DFT results

## Si dangling bond back-bonded to three N atoms near the interface of Si3N4 on the polar faces of GaN, 5.1 Å into the amorphous Si3N4 from interface 2, the N face, (000-1), of GaN against Si3N4, total charge 0, reaction: Si-H + HF → Si-F + H2
r²SCAN+rVV10 results
remark: one path at one site in one model; not checked against measurements
ΔEIS relative to a lone neutral passivated DB and HF gas: -0.17 eV
transition-state energy ETS referenced to the isolated neutral passivated dangling bond and HF(g): 1.52 eV
ΔE of the final state (reference: passivated site alone at q = 0 and free HF): 0.84 eV
reaction energy for infinitely separated reactants and products: -1.39 eV

## an Al dangling bond (backed by three N) near the interface of Si3N4 on the polar faces of Al0.25Ga0.75N, 0.7 Å into the Al0.25Ga0.75N from interface 1, the metal face, (0001), of Al0.25Ga0.75N against Si3N4, total charge 0, reaction: among the atoms of Al-H + HF, a step that breaks Al-H and N-H and forms H-H
HISS results
remark: one path at one site in one model; not checked against measurements
ΔEIS relative to a lone neutral passivated DB and HF gas: -0.69 eV
ΔE of the final state (reference: passivated site alone at q = 0 and free HF): -0.89 eV
reaction energy for infinitely separated reactants and products: -1.82 eV

## Ge2O≡Si• center near the interface of HfO2/SiO2 with Si0.75Ge0.25(001) coherently strained to Si, 0.4 Å into the Si0.75Ge0.25 from interface 4, the lower (001) face of Si0.75Ge0.25 against SiO2, total charge 0, reaction: Si-H + HF → Si-F + H2
RPBE results
remark: one path at one site in one model; not checked against measurements
ΔEIS relative to a lone neutral passivated DB and HF gas: -0.29 eV
transition-state energy ETS referenced to the isolated neutral passivated dangling bond and HF(g): 1.39 eV
reaction energy for infinitely separated reactants and products: -1.13 eV

## Si dangling bond (three O back bonds) near the interface of SiO2 with the polar faces of 4H-SiC, 4.6 Å into the amorphous SiO2 from interface 1, the Si face, (0001), of 4H-SiC against SiO2, total charge 0, reaction: Si-H + HF → Si-F + H2
HSE06 hybrid DFT results
remark: one path at one site in one model; not checked against measurements
ΔEIS relative to a lone neutral passivated DB and HF gas: -0.17 eV
transition-state energy ETS referenced to the isolated neutral passivated dangling bond and HF(g): 1.52 eV
ΔE of the final state (reference: passivated site alone at q = 0 and free HF): -1.15 eV
reaction energy for infinitely separated reactants and products: -1.24 eV

## an As dangling bond (backed by one Al, one Ga and one In) near the interface of Al2O3 on As-terminated In0.5Ga0.5As(001), 1.0 Å into the In0.5Ga0.5As from interface 2, the lower As-terminated (001) face of In0.5Ga0.5As against Al2O3, total charge 0, reaction: As-H + HF → As-F + H2
r2SCAN meta-GGA results
remark: one path at one site in one model; an end point may not be fully relaxed; the path dips below its start; not checked against measurements
ΔEIS relative to a lone neutral passivated DB and HF gas: -0.12 eV

## SiO2 on Si(001), Si dangling bond (backed by three Si, a model of the Pb1 centre) near the interface, 0.6 Å into the Si from interface 2, total charge 0, reaction: Si-H + HF → Si-F + H2
HSE06 hybrid DFT results
remark: one path at one site in one model; not checked against measurements
ΔEIS relative to a lone neutral passivated DB and HF gas: 0.03 eV
transition-state energy ETS referenced to the isolated neutral passivated dangling bond and HF(g): 1.66 eV
reaction energy for infinitely separated reactants and products: -0.73 eV

## a Si dangling bond (backed by two N and one O) near the interface of Si4O5N2 on Si(001), 4.1 Å into the amorphous Si4O5N2 from interface 1, total charge 0, reaction: Si-H + HF → Si-F + H2
HSE06 hybrid DFT results
remark: one path at one site in one model; an end point may not be fully relaxed; not checked against measurements
ΔEIS relative to a lone neutral passivated DB and HF gas: -0.16 eV
reaction energy for infinitely separated reactants and products: -1.06 eV

## Si(001) surface covered with Si2N2O, Si dangling bond (backed by three Si, a centre of the Pb family) near the interface, 0.8 Å into the Si from interface 1, total charge 0, reaction: Si-H + HF → Si-F + H2
r2SCAN meta-GGA results
remark: one path at one site in one model; an end point may not be fully relaxed; not checked against measurements
ΔEIS relative to a lone neutral passivated DB and HF gas: 0.58 eV
transition-state energy ETS referenced to the isolated neutral passivated dangling bond and HF(g): 0.91 eV
ΔE of the final state (reference: passivated site alone at q = 0 and free HF): -0.33 eV
reaction energy for infinitely separated reactants and products: -0.94 eV

## Si_2O≡Si dangling bond near the interface in Si(001)/SiO2/HfO2, 0.5 Å into the Si from interface 4, the lower (001) face of Si against SiO2, total charge 0, reaction: among the atoms of Si-H + HF, a step that breaks Si-H, O-H and Hf-F and forms Si-F, Hf-H and H-H
RPBE results
remark: one path at one site in one model; the start differs between HSE06 and r2SCAN; not checked against measurements
ΔEIS relative to a lone neutral passivated DB and HF gas: -0.17 eV

## near-interface Ge dangling bond backed by three Ge, GeO2 on Ge(001), 0.9 Å into the Ge from interface 1, total charge 0, reaction: Ge-H + HF → Ge-F + H2
r²SCAN+rVV10 results
remark: one path at one site in one model; not checked against measurements
ΔEIS relative to a lone neutral passivated DB and HF gas: -0.42 eV
transition-state energy ETS referenced to the isolated neutral passivated dangling bond and HF(g): 1.28 eV
ΔE of the final state (reference: passivated site alone at q = 0 and free HF): -0.12 eV
reaction energy for infinitely separated reactants and products: -0.10 eV

## near-interface Ga dangling bond with three N back-bonds at Al2O3/Al0.25Ga0.75N(0001), 0.9 Å into the Al0.25Ga0.75N from interface 1, the Ga face, (0001), of Al0.25Ga0.75N against Al2O3, total charge 0, reaction: Ga-H + HF → Ga-F + H2
HSE06 hybrid DFT results
remark: one path at one site in one model; an end point may not be fully relaxed; not checked against measurements
ΔEIS relative to a lone neutral passivated DB and HF gas: 0.66 eV
transition-state energy ETS referenced to the isolated neutral passivated dangling bond and HF(g): 0.99 eV
reaction energy for infinitely separated reactants and products: -0.82 eV